{"formula": "MgO(111) (hydroxylated, bridging OH: 13.1 nm⁻²)", "case": "C atom (in C2H5S, which has no bond to the surface; bonded to 3 H and C) of the adsorbed product of the step OH* + EtSH → SEt* + H2O, surface concentration Γ = 1.09 nm⁻²", "xc": "r2SCAN+rVV10", "remark": "the product may have lower forms", "length of the shortest carbon–hydrogen bond [Å]": 1.09, "distance from C to its farthest bonded H neighbor [Å]": 1.10, "bond distance R(C–C) [Å]": 1.52, "Δz above the uppermost heavy atom of the adsorbate-free surface [Å]": 3.1}
{"formula": "alpha-aluminium oxide", "case": "Ru interstitial defect, net charge -2 e", "xc": "r2SCAN", "Bader atomic charge at a single O site (distance to defect centre: 2.7 Å) [e]": -1.67, "Bader atomic charge at a single O site (distance to defect centre: 2.8 Å) [e]": -1.67, "Bader atomic charge at a single Al site (distance to defect centre: 2.8 Å) [e]": 2.51, "average net Bader charge of 2 oxygen atoms at a distance of 2.9 Å from the defect centre [e]": -1.66, "average net Bader charge of 2 oxygen atoms at a distance of 3.0 Å from the defect centre [e]": -1.66, "q_Bader(O) at 3.1 Å from the defect centre (mean of 2 atoms, lower-valued of 2 distinct sets there) [e]": -1.67}
{"formula": "aqueous cleavage of the Si-P bond of SiH2(OH)-PH2 (a cluster model of phosphorus-doped silicon) by OH⁻", "case": "3 additional explicit water molecules, 1 M etchant, associative mechanism", "xc": "r2SCAN-D4/SMD//B3LYP-D4", "remark": "this method missed its lab check", "maximum Gibbs energy rise from the reactants or any minimum to a later transition state at 25 °C [kJ/mol]": 55.2, "log10(k_Eyring/s⁻¹) per bond at 25 °C with 1 mol/L etchant": 3.1}
{"formula": "diamond cubic silicon", "case": "substitutional Be atom, net magnetization 1 μB (q = -1), 0 μB (q = -2)", "xc": "DD-r2SCAN", "remark": "from an extrapolated curve; such barriers missed their lab check, and real ones can be far lower", "Marcus electron-capture barrier, q = -1 [eV]": 0.80, "Marcus barrier for hole capture in charge state -2 [eV]": 0.21}
{"formula": "amorphous In-Ga-Zn oxide (In:Ga:Zn = 2:1:3)", "case": "O atom (bonded to 1 In, 1 Ga and 1 Zn; to 2 In, 1 Ga and 1 Zn without the defect; 2.63 Å from the defect) at an O vacancy holding one H (charge -1; as H on metal; the missing O was bonded to 2 In, 1 Ga and 1 Zn; nearest metals In at 2.1 Å, Zn at 2.1 Å, Ga at 2.1 Å, In at 2.2 Å and Zn at 3.3 Å)", "xc": "r2SCAN", "remark": "not checked against measurements; a learned potential made the glass; metals trap two of the electrons, and in HSE06 such forms are almost never as stable as charge +1; includes a lasting rearrangement of the glass; without the cell's charged background, about 0.2 eV higher per unit of positive charge; with the core hole its sign may differ", "initial-state ΔBE(O 1s) vs. the O mean in the defect-free film [eV]": -0.37, "ΔEB(O 1s, initial state) with respect to the same site in the defect-free cell [eV]": -0.34}
{"formula": "unsupported 8-cation-layer (101) slab cleaved from ferroelectric o-HfO2 (Pca21)", "case": "polarization along c, 1 OH⁻ adsorbed on the positive surface and 1 H⁺ on the negative surface per 36 Å² cell", "xc": "PBEsol on r2SCAN+rVV10 geometries", "remark": "not checked against measurements", "γ_surf (mean of both faces, relative to the crystal and free H2O at 0 K) [J m-2]": 1.25, "energy with respect to the bulk monoclinic (P21/c) phase and isolated H2O at 0 K [meV per cation]": 414.6, "E_rel of the parent crystal (reference: bulk monoclinic P21/c) [meV per cation]": 60.0, "reaction energy relative to the bare film per pair of charges added to the surfaces, with uptake of H2O (negative if favorable) [eV]": -3.276}
{"formula": "skutterudite nickel triphosphide", "xc": "rev-vdW-DF2", "remark": "not checked against measurements", "heat of formation at 298 K from solid nickel and black phosphorus, with harmonic phonons [eV per atom]": -0.328}
{"formula": "ScF3(100) at its fivefold site", "case": "reaction Sc(Me2amd)3* → Sc vacancy + Sc(Me2amd)3(g) (Me2amd = N,N'-dimethylacetamidinate) at a top Sc atom (originally bonded to 5 F), 1.62 nm² cell", "xc": "HSE06-D3(BJ)//r2SCAN+rVV10", "remark": "not checked against measurements; a state may be metastable; includes a rearrangement of the surface; the vacancy's form may be peculiar to r2SCAN+rVV10", "energy to desorb the etch product [eV]": 4.33}
{"formula": "gaseous InBr3⁺", "case": "doublet, cation of: indium tribromide", "xc": "ωB97X-D3(BJ)", "Hirshfeld charge on In [e]": 0.73, "minimum Hirshfeld charge on a single Br atom [e]": 0.01, "most positive Hirshfeld charge on a single Br atom [e]": 0.13, "Hirshfeld spin on In": 0.01, "lowest integrated spin density on a single Br atom (Hirshfeld partitioning)": 0.00, "highest Br Hirshfeld spin population": 0.50}
{"formula": "gas-phase reaction PdF2 → PdF + F", "xc": "a collision-limit estimate on CCSD(T)//PBE0-D3(BJ)", "remark": "not checked against measurements; spin-orbit coupling is treated only roughly; a ground state's spin is unsure", "log10 of an upper bound on the high-pressure rate constant in s⁻¹ at 200 °C": -15.0, "log10 of an upper bound on the high-pressure rate constant in s⁻¹ at 300 °C": -9.5, "log10 of an upper bound on the high-pressure rate constant in s⁻¹ at 400 °C": -5.6}
{"formula": "bare W(110) slab", "case": "surface W atom (bonded to 10 W, and to 2 C and Ru of the adsorbate; 0.1 Å above the adsorbate-free surface's top heavy atom) beside intact adsorbed Ru(EtCp)2, surface concentration Γ = 0.88 nm⁻²", "xc": "r2SCAN on r2SCAN+rVV10 geometries", "remark": "partly dissociated, with a bond stretched by over 18%", "Bader charge on W in the ground state [e]": 0.34, "QTAIM charge of W in the presence of the core hole, including the hole's charge [e]": -0.25}
{"formula": "low-density amorphous InGaZnO4 (4.75 g/cm³)", "case": "Zn atom (bonded to 4 O; 3.18 Å from the defect) at an O vacancy holding one H (charge -1; as H on metal; the missing O was bonded to 1 Ga and 3 Zn; nearest metals Ga at 1.7 Å, Zn at 1.8 Å, Zn at 2.1 Å, Ga at 3.7 Å and In at 3.7 Å)", "xc": "r2SCAN", "remark": "not checked against measurements; a learned potential made the glass; it may ionize in a larger cell; metals trap two of the electrons, and in HSE06 such forms are almost never as stable as charge +1; without the cell's charged background, about 0.2 eV higher per unit of positive charge; with the core hole its sign may differ", "initial-state ΔBE(Zn 1s) vs. the Zn mean in the defect-free film [eV]": -0.55, "ΔEB(Zn 1s, initial state) with respect to the same site in the defect-free cell [eV]": -0.03}
{"formula": "free-standing ML β-ZrNCl containing one O_Cl point defect", "xc": "HSE06", "remark": "not checked against measurements", "formation energy when neutral (from O2 gas and Cl2 gas) [eV]": 1.27}
{"formula": "[Ir(cyclo-CCHCHCHCH)(C2H4)2] adsorbed on the (211) surface of iridium", "xc": "r2SCAN+rVV10//rev-vdW-DF2", "remark": "the same calculation in rev-vdW-DF2 missed its lab check", "formation energy with Ir(s), CH4(g) and H2(g) as reference states [eV]": 6.38}
{"formula": "the gas-phase dissociative ionization e⁻ + GaH3(NMe3) → GaH3 + NMe3⁺ + 2 e⁻", "xc": "ωB97M-V//ωB97X-D3(BJ)", "remark": "not checked against measurements", "thermochemical onset at 0 K [eV]": 8.78}
{"formula": "Ru in place of one Co atom in the top plane of the ferromagnetic Co(0001) surface", "xc": "rev-vdW-DF2", "remark": "this method missed its lab check on pure metals", "energy to replace one cobalt atom with ruthenium, using solid ruthenium and ferromagnetic solid cobalt as reservoirs [eV]": 0.64, "segregation energy ΔE_seg referenced to a like site 4.0 Å beneath the surface (negative values favour this site) [eV]": -0.13}
{"formula": "amorphous Si3N4 surface with 4.3 NH2 nm⁻² and 4.3 NH nm⁻²", "case": "tricarbonyl(trimethylenemethane)ruthenium adsorbed on a full inhibitor layer of butylamine (bound by BuNH2 → C4H11N*; 1.7 per nm²), less one molecule per cell,, in-plane cell area 1.16 nm²", "xc": "rev-vdW-DF2//r2SCAN+rVV10", "remark": "not checked against measurements; one patch of a glass that a learned potential made; the slab has a lower form", "adsorption energy for molecular (undissociated) adsorption, negative if favorable [eV]": -0.63}
{"formula": "gaseous Hf(NMe2)3(hfac)", "case": "hfac: hexafluoroacetylacetonato", "xc": "PBE0-D3(BJ)", "Hf-N bond distance, center to ligand [Å]": 2.033, "r_min(Hf–O), centre to ligand [Å]": 2.196, "largest Hf-O separation between central Hf and a ligand O [Å]": 2.199, "intrinsic atomic orbital (IAO) charge of the central Hf atom [e]": 1.44, "q_Bader(Hf), central atom [e]": 2.53}
{"formula": "In-Ga-Zn oxide (amorphous, 10:1:1 metal atomic ratio)", "case": "O atom (bonded to 3 In; 2.82 Å from the defect) at interstitial H (charge -1; as H on metal; nearest metals In at 1.9 Å, In at 2.2 Å, In at 2.5 Å, In at 3.4 Å and In at 3.6 Å)", "xc": "r2SCAN", "remark": "not checked against measurements; a learned potential made the glass; usually not the lowest form at this charge; includes a lasting rearrangement of the glass; without the cell's charged background, about 0.2 eV higher per unit of positive charge; with the core hole its sign may differ", "initial-state ΔBE(O 1s) vs. the O mean in the defect-free film [eV]": -0.73, "ΔEB(O 1s, initial state) with respect to the same site in the defect-free cell [eV]": 0.12}
{"formula": "gaseous Zr(SiH3)(OMe)3", "case": "name: trimethoxo(silyl)zirconium", "xc": "binary-encounter-Bethe (BEB) theory on Hartree-Fock orbitals with an ωB97M-V threshold", "remark": "not checked against measurements; Hartree-Fock's electronic state may differ from DFT's", "Maxwell-averaged electron ionisation rate coefficient ⟨σv⟩ at Te = 2 eV [m³/s]": 6.5e-16, "Maxwell-averaged electron ionisation rate coefficient ⟨σv⟩ at Te = 3 eV [m³/s]": 4.6e-15, "Maxwell-averaged electron ionisation rate coefficient ⟨σv⟩ at Te = 5 eV [m³/s]": 2.8e-14, "Maxwell-averaged electron ionisation rate coefficient ⟨σv⟩ at Te = 10 eV [m³/s]": 1.4e-13}
{"formula": "the reaction Ru(cod)(CO)* → Ru(cod)* + CO* on Ru(0001)", "case": "cod: 1,5-cyclooctadiene", "xc": "rev-vdW-DF2", "remark": "an earlier saddle may be higher", "Ru–O distance in the transition state, breaking bond [Å]": 2.52, "magnitude of the imaginary frequency at the transition state in the rigid-slab approximation [1/cm]": 87, "Bader charge on the adsorbate in the transition state (net) [e]": -0.17, "zero-point vibrational energy correction to the forward reaction barrier [eV]": -0.08}
{"formula": "bixbyite In2O3", "sg": "Ia-3", "case": "interstitial Li", "xc": "r2SCAN", "nearest-neighbour Li–O distance, charge state +1 [Å]": 1.82}
{"formula": "Si–O bond cleavage in SiH2(OSiH3)–OSiH3 (hydrogen silsesquioxane cluster model) by HF with H3O⁺ in aqueous solution", "case": "extra explicit H2O: 3, etchant: 1 mol/L, preassociated, mechanism: associative", "xc": "ωB97M-V/SMD//B3LYP-D4", "remark": "this method missed its lab check", "reactant complex (RC) electronic energy relative to infinitely separated reactants [kJ/mol]": -25.6, "TS1 electronic energy relative to infinitely separated reactants (Si-F bond forming, 2 H transfers) [kJ/mol]": -2.3, "electronic energy of intermediate 1 (adduct) referenced to the infinitely separated reactants [kJ/mol]": -14.2, "electronic energy of the second saddle point (2 H transferred) relative to the separated-reactant asymptote [kJ/mol]": -13.0, "E_elec rel. to isolated reactants (2nd intermediate, adduct) [kJ/mol]": -34.6, "electronic energy of the third transition state relative to the separated reactants (Si-O breaks and 3 H transfers) [kJ/mol]": -0.6}
{"formula": "gas-phase reaction AlF3(thf) → AlF3 + THF", "case": "thf: tetrahydrofuran", "xc": "a collision-limit estimate on ωB97M-V//PBE0-D3(BJ)", "remark": "not checked against measurements", "log10 of an upper bound on the high-pressure rate constant in s⁻¹ at 200 °C": -0.1, "log10 of an upper bound on the high-pressure rate constant in s⁻¹ at 300 °C": 3.0, "log10 of an upper bound on the high-pressure rate constant in s⁻¹ at 400 °C": 5.1}
{"formula": "TiSi2", "sg": "Fddd", "case": "free-standing 0.64 nm thick (001) film, with a the shortest axis and c the longest, 3 atomic layers, with 5.1 F atoms/nm² adsorbed in an ordered layer on the top face", "xc": "r2SCAN", "remark": "magnetic here, unlike the bulk, perhaps spuriously; functionals differ widely on its moments", "electronic density of states D(EF) per atom of the conducting material [states/(eV atom)]": 0.476}
{"formula": "adsorbed AlH2(N(CH3)2) on CoAl(110) with Al/Co termination", "xc": "detailed balance with unit sticking on rev-vdW-DF2", "remark": "this method missed its lab check on binding energies", "log10 of the rate constant for desorption in s⁻¹ at 200 °C": -21.0, "log10 of the rate constant for desorption in s⁻¹ at 300 °C": -14.5, "log10 of the rate constant for desorption in s⁻¹ at 400 °C": -10.0}
{"formula": "a shorted capacitor of tetragonal (P4mm) KNbO3 (001) between Rh-ended RhAl(001) electrodes", "case": "17 cation planes thick, ending in NbO2, CsCl-type RhAl strained to fit the film, abrupt single-domain model", "xc": "LDA on r2SCAN+rVV10 geometries", "remark": "not checked against measurements; the electrode is strained by up to 5.6%; sensitive to the k-mesh; carriers spilled into the film in r2SCAN+rVV10, so barriers and fields reflect a pinned band edge, not the interface", "electric field in the film perpendicular to the interfaces (positive in the polarisation direction) [MV/cm]": -1.0}
{"formula": "monolayer MoSSe (Se-Mo-S from bottom to top) on monolayer MoSe2 with AbA CbC stacking", "case": "bottom-up stacking notation, uppercase anions, strained into a commensurate 1×1 cell", "xc": "LDA", "remark": "not checked against measurements", "calculated bandgap [eV]": 1.27}
{"formula": "potassium-doped ZrO2, monoclinic P21/c polymorph, 6.25% cation-site substitution, 4.69% of O sites vacant as compensation", "case": "fully relaxed, single Zr30K2O61 SQS", "xc": "r2SCAN", "remark": "not checked against measurements", "min(apc, bpc, cpc) [Å]": 5.141, "middle pseudocubic lattice parameter [Å]": 5.251, "largest of the three pseudocubic cell lengths [Å]": 5.355}
{"formula": "bond cleavage in gaseous RuOCl2⁻ yielding RuOCl⁻ and a neutral Cl atom", "xc": "ωB97M-V//ωB97X-D3(BJ)", "remark": "not checked against measurements", "energy of dissociation at 0 K [eV]": 4.07}
{"formula": "PH3 adsorbed on bare Ge(100), with buckled dimers (p(2×2))", "case": "coverage 0.78 per nm², intact", "xc": "RPBE-D3//r2SCAN+rVV10", "remark": "the same calculation in r2SCAN+rVV10 missed its lab check", "E_ads (negative for stable adsorption) [eV]": -0.76}
{"formula": "clean (-111) facet of m-ZrO2", "case": "reaction Zr* + NbCl5(g) → [1 Nb in Zr's place, with 1 Cl adsorbed]* + ZrCl4(g) at a top Zr atom (originally bonded to 6 O), 1.33 nm² slab cell", "xc": "ωB97M-V//r2SCAN+rVV10", "remark": "not checked against measurements", "reaction energy for the conversion step [eV]": -1.35}